DFT results

r²SCAN+rVV10 predicts that the reaction O-H* + SiCl4 → O-SiCl3* + HCl on amorphous SiO2 with 4.1 OH per nm² (1.45 nm² cell) (remark: one patch of a glass that a learned potential made; the slab has a lower form) has a final-state (FS) bond length of the new Si–O bond of 1.63 angstrom and a final-state (FS) bond length of the new H–O bond of 0.97 angstrom.